Calculated properties

* gas-phase reaction [MoCl5]2 → 2 MoCl5: a collision-limit estimate on PBE0-D3(BJ) (remark: not checked against measurements; a ground state's spin is unsure; at the collision or kT/h limit) upper bound on log10(k∞/s⁻¹) at 200 °C 13.0, upper bound on log10(k∞/s⁻¹) at 300 °C 13.1
* gas-phase reaction Ir(hfac)(cod) → Ir(cod) + hfac, cod: 1,5-cyclooctadiene, hfac: hexafluoroacetylacetonato: a collision-limit estimate on r2SCAN-D4//PBE0-D3(BJ) (remark: not checked against measurements) upper bound on log10(k∞/s⁻¹) at 200 °C -35.8, upper bound on log10(k∞/s⁻¹) at 300 °C -25.6, upper bound on log10(k∞/s⁻¹) at 400 °C -18.5
* gas-phase reaction Rh(Me-amd)(cod) → Rh(Me-amd) + cod, Me-amd: N,N'-dimethylacetamidinato, cod: 1,5-cyclooctadiene: a collision-limit estimate on PBE0-D3(BJ) (remark: not checked against measurements; a ground state's spin is unsure) upper bound on log10(k∞/s⁻¹) at 200 °C -19.9, upper bound on log10(k∞/s⁻¹) at 300 °C -12.8, upper bound on log10(k∞/s⁻¹) at 400 °C -7.8
* the gas-phase reaction GaMe2 → GaMe + Me: a collision-limit estimate on ωB97M(2)//PBE0-D3(BJ) (remark: not checked against measurements) upper bound on log10(k∞/s⁻¹) at 200 °C 1.1, upper bound on log10(k∞/s⁻¹) at 300 °C 3.8, upper bound on log10(k∞/s⁻¹) at 400 °C 5.8
* gas-phase reaction Mg(OMe)2 → Mg(OMe) + OMe: a collision-limit estimate on ωB97M(2)//PBE0-D3(BJ) (remark: not checked against measurements) upper bound on log10(k∞/s⁻¹) at 200 °C -23.5, upper bound on log10(k∞/s⁻¹) at 300 °C -16.2, upper bound on log10(k∞/s⁻¹) at 400 °C -11.1
* the gas-phase reaction GaMe2(acac) → GaMe(acac) + Me, acac: acetylacetonato: a collision-limit estimate on r2SCAN-D4//PBE0-D3(BJ) (remark: not checked against measurements) upper bound on log10(k∞/s⁻¹) at 200 °C -15.0, upper bound on log10(k∞/s⁻¹) at 300 °C -9.2, upper bound on log10(k∞/s⁻¹) at 400 °C -5.0
* gas-phase reaction MoH5 → MoH4 + H: a collision-limit estimate on r2SCAN-D4//PBE0-D3(BJ) (remark: not checked against measurements) upper bound on log10(k∞/s⁻¹) at 200 °C -7.5, upper bound on log10(k∞/s⁻¹) at 300 °C -3.4, upper bound on log10(k∞/s⁻¹) at 400 °C -0.6
* gas-phase reaction Si(NHtBu)(NMe2)3 → Si(NMe2)3 + NHtBu: a collision-limit estimate on ωB97M(2)//PBE0-D3(BJ) (remark: not checked against measurements) upper bound on log10(k∞/s⁻¹) at 200 °C -27.4, upper bound on log10(k∞/s⁻¹) at 300 °C -18.9, upper bound on log10(k∞/s⁻¹) at 400 °C -12.9
* gas-phase reaction GeMe3(NEtMe) → GeMe3 + NEtMe: a collision-limit estimate on CCSD(T)//PBE0-D3(BJ) (remark: not checked against measurements) upper bound on log10(k∞/s⁻¹) at 200 °C -15.8, upper bound on log10(k∞/s⁻¹) at 300 °C -9.6, upper bound on log10(k∞/s⁻¹) at 400 °C -5.3
* gas-phase reaction SiH3(NH2) → SiH2(NH2) + H: a collision-limit estimate on ωB97M-V//PBE0-D3(BJ) (remark: not checked against measurements) upper bound on log10(k∞/s⁻¹) at 200 °C -25.4, upper bound on log10(k∞/s⁻¹) at 300 °C -18.1, upper bound on log10(k∞/s⁻¹) at 400 °C -12.9
* the gas-phase reaction Hf(NHtBu)(OMe)3 → Hf(OMe)3 + NHtBu: a collision-limit estimate on CCSD(T)//PBE0-D3(BJ) (remark: not checked against measurements) upper bound on log10(k∞/s⁻¹) at 200 °C -24.0, upper bound on log10(k∞/s⁻¹) at 300 °C -15.9, upper bound on log10(k∞/s⁻¹) at 400 °C -10.3
* gas-phase reaction SnH3(tBu) → SnH3 + tBu: a collision-limit estimate on r2SCAN-D4//PBE0-D3(BJ) (remark: not checked against measurements) upper bound on log10(k∞/s⁻¹) at 200 °C -4.0, upper bound on log10(k∞/s⁻¹) at 300 °C 0.0, upper bound on log10(k∞/s⁻¹) at 400 °C 2.8